Simulation summary

## otherwise H-covered Ge(001)-2×1, reaction AsH3(g) → AsH2* + H* (dissociative adsorption; AsH2 goes to the Ge atom and H to the Sn atom) at the two atoms of one dimer (bare Ge and bare Sn), 2.56 nm² cell
r2SCAN+rVV10 results
d(As–Ge) at the TS (bond formed): 2.48 angstrom
d(H–Sn) at the TS (bond formed): 2.17 angstrom
d(As–H) at the TS (bond cleaved): 1.72 angstrom
lower bound on the imaginary frequency of the transition state: 791 cm^-1

## clean (001) surface of germanium with 2×1 periodicity, reaction AsH3(g) → AsH2* + H* (dissociative adsorption; AsH2 goes to the Ge atom and H to the P atom) at the two atoms of one dimer (bare Ge and bare P), 2.56 nm² supercell
r2SCAN+rVV10 results
d(As–Ge) at the TS (bond formed): 2.49 angstrom
d(H–P) at the TS (bond formed): 1.91 angstrom
d(As–H) at the TS (bond cleaved): 1.69 angstrom
lower bound on the imaginary frequency of the transition state: 920 cm^-1